Computed values

low-density amorphous InGaZnO$_4$ (5.53 g/cm³), O atom (bonded to 1 In and 3 Zn; 3.90 Å from the defect) at an O vacancy (charge +2; the missing O was bonded to 1 Ga and 3 Zn; nearest metals Ga at 2.3 Å, Zn at 2.6 Å, Zn at 3.1 Å, Zn at 3.5 Å and Ga at 3.6 Å) / DFT-r2SCAN (remark: such values missed their lab check; a learned potential made the glass; the sign means little, as η is near 1) / quadrupole coupling C_Q of ¹⁷O: 3.25 MHz / field-gradient asymmetry η: 0.93